Computed values

HSE06 on r2SCAN geometries gives a Ga atom (neighbours O at 1.92, 1.98, 2.00, 2.01 and 2.06 Å; H at 1.64 Å; nearest metal Ga at 2.74 Å; 1.64 Å from the defect) at interstitial H (charge -1; as H on metal; nearest metals Ga at 1.6 Å, Ga at 1.7 Å, Ga at 2.8 Å, Ga at 3.0 Å and Ga at 3.1 Å) in amorphous Ga-Zn mixed oxide with a molar Ga-to-Zn ratio of 5:1 (remark: such values missed their lab check; a learned potential made the glass; usually not the lowest form at this charge) a quadrupole coupling C_Q of ⁷¹Ga of -16.2 MHz and a field-gradient asymmetry η of 0.48.
r²SCAN gives a Ga atom (bonded to 4 O at 1.84 to 1.86 Å) (the lower in coupling of 2 such) in amorphous Ga-Zn mixed oxide with a molar Ga-to-Zn ratio of 2:1 (defect-free, quenched sample 3) (remark: such values missed their lab check; a learned potential made the glass) a quadrupole coupling C_Q of ⁷¹Ga of 5.5 MHz and a field-gradient asymmetry η of 0.86.